First-principles data

| compound | case | method | remark | C-O distance in the transition state (breaking bond) [Å] | magnitude of the transition state's imaginary frequency (rigid slab) [cm-1] | net Bader charge on the adsorbate in the transition state [e] | zero-point correction to the forward barrier [eV] |
|---|---|---|---|---|---|---|---|
| the reaction CH3OH* → CH3* + OH* on Mo(321) precovered with 1.8 acac per nm² | 1.67 nm² cell, acac: acetylacetonate | rev-vdW-DF2 | the layer has a lower arrangement that the search missed; the program warned about an electronic state | 2.01 | 488 | -0.35 | -0.12 |
| step HCHO* → CH2* + O* on hfac-precovered Ir(111) (1.9 hfac/nm²) | 1.61 nm² cell, hfac: hexafluoroacetylacetonate | rev-vdW-DF2 | - | 2.25 | 309 | -0.62 | -0.10 |
| elementary step CH2CHCH2O* + * → CH2CHCH2* + O* on Ni(111) | - | rev-vdW-DF2 | - | 1.95 | 407 | -0.88 | -0.08 |